Mg15GaTe16 (C2/m) by r2SCAN -> bulk modulus B 31 GPa
Mo₆Ni₃GaN₂ (P2₁) by r2SCAN -> bulk modulus B 278 GPa
AgBe2AlO4 (P-3m1) by r²SCAN+rVV10 -> bulk modulus B 202 GPa
GaSi₄Te (R3m) by r²SCAN+D4 -> bulk modulus B 47 GPa